{"compound": "Sr4AuSb2", "space_group": "R-3m, #166", "method": "r²SCAN+rVV10", "ρ × λ (worst axis) [×10⁻¹⁶ Ω m²]": 40.2}
{"compound": "V6NiIr", "space_group": "Pm-3, #200", "system": "recoil-free γ-ray resonance absorption by iridium-193", "method": "r2SCAN", "iridium isomer shift referenced to metallic iridium [mm/s]": 2.61, "nuclear quadrupole splitting of Ir [mm/s]": 0.00}
{"compound": "Sr2PbNiO5", "space_group": "Cmc21", "method": "r²SCAN+U", "mean net atomic charge of Sr from Bader analysis [e]": 1.59, "mean net atomic charge of Pb from Bader analysis [e]": 1.98, "mean net atomic charge of Ni from Bader analysis [e]": 1.23, "mean net atomic charge of O from Bader analysis [e]": -1.28}
{"compound": "AgBiF4", "space_group": "P4/mmm, #123", "method": "r²SCAN shifted to the HSE06 gap+SOC", "no(589 nm)": 1.82, "refractive index at 589 nm for light polarized along c": 1.81}
{"compound": "Sr2YbRuO6", "space_group": "P21/c", "method": "r2SCAN", "Ru NQCC (absolute value) [MHz]": 7.21, "maximum ruthenium nuclear quadrupole resonance (NQR) frequency [MHz]": 2.13}
{"compound": "YSc2Te4", "space_group": "C2/m, #12", "method": "r²SCAN+rVV10", "minimum scandium–tellurium bond distance d_min [Å]": 2.90, "minimum yttrium–tellurium bond distance d_min [Å]": 3.04}
{"compound": "La2ScCu2", "space_group": "P4/mbm, #127", "method": "r2SCAN", "bare conduction-electron plasma energy Ep [eV]": 2.90, "lowest-energy plasmon [eV]": 11.53, "localised surface plasmon Q factor (−ε1/ε2) for 633 nm light": 0.69, "solar-weighted absorptance of an optically thick sample [%]": 36, "T_vis of a 10 nm film [%]": 40, "spectral width of the hyperbolic regime [eV]": 0.00}
{"compound": "Rb2Cu2Si8O19", "space_group": "P21/m, #11", "method": "r2SCAN", "B/G": 1.23, "P-wave velocity VP [km/s]": 4.95, "transverse elastic wave velocity vt [km/s]": 3.09, "Debye velocity [km/s]": 3.41, "Debye temperature [K]": 409, "κ_min [W/mK]": 1.0}
{"compound": "Li2PbHfF8", "space_group": "I-4, #82", "method": "HSE06", "theoretical bandgap [eV]": 7.3}
{"compound": "Ag3GaAl2", "space_group": "Pmmn, #59", "method": "r2SCAN", "real permittivity ε′ at 633 nm": -18, "ε2 at 633 nm": 32}
{"compound": "GaSn2Bi", "space_group": "I-42d, #122", "method": "r²SCAN+rVV10", "incompressibility [GPa]": 44}
{"compound": "NaLiSn2Br6", "space_group": "R3, #146", "method": "r²SCAN+rVV10", "V/N [Å3/atom]": 31}
{"compound": "Y2Rh5P2", "space_group": "P4/mmm, #123", "method": "r2SCAN", "mean net atomic charge of Y from Bader analysis [e]": 1.78, "mean net atomic charge of Rh from Bader analysis [e]": -0.60, "mean net atomic charge of P from Bader analysis [e]": -0.29}
{"compound": "AgZnIn", "space_group": "P4/nmm, #129", "method": "r2SCAN", "interband ε2 at 0.5 eV": 70, "interband ε2 at 0.75 eV": 63, "interband ε2 at 1 eV": 48, "interband ε2 at 1.25 eV": 51, "interband ε2 at 1.5 eV": 47, "interband ε2 at 2 eV": 28}
{"compound": "Ba3MnAs3", "space_group": "Cmce, #64", "method": "r²SCAN+rVV10", "minimum manganese–arsenic bond distance d_min [Å]": 2.50, "minimum barium–arsenic bond distance d_min [Å]": 3.29, "minimum barium–manganese bond distance d_min [Å]": 3.32}
{"compound": "TiRhCuGa", "space_group": "F-43m", "method": "r2SCAN", "N_3d(EF) of Ti in states/(eV·Ti atom)": 1.54, "N_4d(EF) of Rh in states/(eV·Rh atom)": 0.48, "N_3d(EF) of Cu in states/(eV·Cu atom)": 0.31, "N_4s(EF) of Ga in states/(eV·Ga atom)": 0.032, "N_4p(EF) of Ga in states/(eV·Ga atom)": 0.45}
{"compound": "SnVO4", "space_group": "Cmmm, #65", "method": "r²SCAN+U", "hole effective mass along [001] [mₑ]": 1.1, "hole effective mass along b [mₑ]": 5.0, "effective hole mass parallel to a [mₑ]": 5.6}
{"compound": "Zn4P6N12Se", "space_group": "I-43m, #217", "method": "GW (G0W0@r²SCAN)", "theoretical bandgap [eV]": 6.2}
{"compound": "Ga5AlSn", "space_group": "P4/mmm", "method": "r2SCAN", "Sn 5s electron count per atom (filled states)": 1.4, "centroid of the occupied Sn 5s PDOS (EF = 0) [eV]": -6.69, "Sn 5p electron count per atom (filled states)": 2.3, "centroid of the occupied Sn 5p PDOS (EF = 0) [eV]": -3.37}
{"compound": "Sr4GeP4", "space_group": "P-43n", "method": "HSE06", "theoretical bandgap [eV]": 1.8}
{"compound": "Li2ScNpCl8", "space_group": "P2/m", "method": "r²SCAN+rVV10", "formation energy from the elements [eV atom⁻¹]": -2.3}
{"compound": "Fe3Al", "space_group": "P2/m", "method": "r2SCAN", "ρ × λ (worst axis) [×10⁻¹⁶ Ω m²]": 11.5, "spin polarization of the current [%]": 67}
{"compound": "Zr3InN", "space_group": "C2/m, #12", "method": "r2SCAN", "real permittivity ε′ at 633 nm": 4.0, "ε2 at 633 nm": 23}
{"compound": "La2FeGa10", "space_group": "I4/mmm, #139", "method": "r2SCAN", "logarithmic derivative of the magnetic moment with respect to volume": 0.89, "K [GPa]": 77.3}